Computed values

P63/mmc Na3P(10-10) on Fd-3m Si(111) / r²SCAN+rVV10 with HSE06 band edges / valence band offset ΔE_v (positive if lower in Si) -0.228 eV / conduction band offset ΔE_c (positive if lower in Si) -0.186 eV
NaRhO2 (0001)/ZrS2 (0001) heterostructure / r²SCAN+rVV10 with HSE06 band edges / valence band offset ΔE_v (positive if lower in ZrS2) 0.282 eV / conduction band offset ΔE_c (positive if lower in ZrS2) 1.86 eV
AlF3 (01-12)/InSe (0001) (P6_3/mmc) heterostructure / r²SCAN+rVV10 with HSE06 band edges / valence band offset ΔE_v (positive if lower in InSe) -7.74 eV / conduction band offset ΔE_c (positive if lower in InSe) 1.89 eV
Dy2O2Te (101)/MoSe2 (0001) heterostructure / r²SCAN+rVV10 with HSE06 band edges (remark: 4f levels left out) / valence band offset ΔE_v (positive if lower in MoSe2) 0.774 eV / conduction band offset ΔE_c (positive if lower in MoSe2) 1.04 eV
GdAlO3 (100)/cubic HfO2 (110) heterostructure / r²SCAN+rVV10 with HSE06 band edges (remark: 4f levels left out) / valence band offset ΔE_v (positive if lower in HfO2) -1.66 eV / conduction band offset ΔE_c (positive if lower in HfO2) -0.252 eV
BaMg2P2 (0001)/hexagonal CdS (11-20) heterostructure, fit 2 / r²SCAN+rVV10 with HSE06 band edges / valence band offset ΔE_v (positive if lower in CdS) 0.793 eV / conduction band offset ΔE_c (positive if lower in CdS) 0.358 eV
BaZnF4 (010)/GaAs (100) heterostructure / r²SCAN+rVV10 with HSE06 band edges / valence band offset ΔE_v (positive if lower in GaAs) -5.18 eV / conduction band offset ΔE_c (positive if lower in GaAs) 0.682 eV
ZnGa2O4 (110)/AlSb (110) heterostructure / r²SCAN+rVV10 with HSE06 band edges / valence band offset ΔE_v (positive if lower in AlSb) -3.49 eV / conduction band offset ΔE_c (positive if lower in AlSb) -0.624 eV
Ga3PO7 (11-20)/KI (100) heterostructure / r²SCAN+rVV10 with HSE06 band edges / valence band offset ΔE_v (positive if lower in KI) -0.922 eV / conduction band offset ΔE_c (positive if lower in KI) -0.167 eV
P42/m PdS(001) on Fd-3m Ge(100) / r²SCAN+rVV10 with HSE06 band edges / valence band offset ΔE_v (positive if lower in Ge) -0.919 eV / conduction band offset ΔE_c (positive if lower in Ge) -0.709 eV
cubic SrZrO3 (100)/BaSrTi2O6 (110) [perovskite (100)] heterostructure / r²SCAN+rVV10 with HSE06 band edges / valence band offset ΔE_v (positive if lower in BaSrTi2O6) -0.140 eV / conduction band offset ΔE_c (positive if lower in BaSrTi2O6) 1.40 eV
NaI (110)/La2TiO5 (001) heterostructure / r²SCAN+rVV10 with HSE06 band edges / valence band offset ΔE_v (positive if lower in La2TiO5) 0.703 eV / conduction band offset ΔE_c (positive if lower in La2TiO5) 0.0764 eV